| compound | space group | method | result |
|---|---|---|---|
| Sc-Ga-Al compound Sc₂Ga₂Al₃ | C2/m, #12 | r2SCAN meta-GGA | elastic constant (C46) -1.5 GPa |
| Cs₂Mg(H₂P₂O₇)₂·2H₂O | P1̄, #2 | r2SCAN meta-GGA | shear modulus 12.8 GPa; Young's modulus 32.7 GPa; Poisson ratio 0.28; density 2.89 g/cm³; hydrostatic bulk modulus 23.1 GPa; universal anisotropy index 2.3 |
| Sr-Sc-Au-Zn compound SrScAu₄Zn₂ | R3̄m, #166 | r2SCAN meta-GGA | states at Fermi level with spin-orbit coupling 0.39 per eV per atom |
| C10H12O4N2 | P-1 | r2SCAN+rVV10 | elastic constant (C24) -45.3 GPa; elastic constant (C25) 7.2 GPa; elastic constant (C26) -8.1 GPa; elastic constant (C34) -20.1 GPa; elastic constant (C35) -0.2 GPa; elastic constant (C36) -2.5 GPa |